First-principles data

## B4 OZn, complex of lithium substituting for zinc and copper substituting for zinc, charge 0, spin 1, about Cs symmetry, nucleus: Zn with 4 O at 1.95 to 2.04 Å, 3.23 Å from the atom with the most spin, mean of 2 alike
r2SCAN on HSE06 geometries results
remark: the isotropic part lacks core polarization
isotropic hyperfine coupling constant of ⁶⁷Zn: -4.21 MHz
axial component (A∥ − A_iso)/2 of the ⁶⁷Zn hyperfine tensor: -0.68 MHz

## InGaZnO4 [P2/m], N on O's site next to W on In's site, Ga and Zn ordered in rows, charge +1, spin 1/2, on the In site with 6 O at a mean 2.19 Å and the O site with 1 Ga and 3 In at a mean 2.15 Å, about Cs symmetry, nucleus: Zn with 4 O at 1.96 to 2.02 Å, 3.64 Å from the atom with the most spin, mean of 2 alike
DD-PBE0 on HSE06 geometries results
remark: sensitive to the k-mesh; the isotropic part lacks core polarization
isotropic hyperfine coupling constant of ⁶⁷Zn: 3.65 MHz
axial component (A∥ − A_iso)/2 of the ⁶⁷Zn hyperfine tensor: 0.26 MHz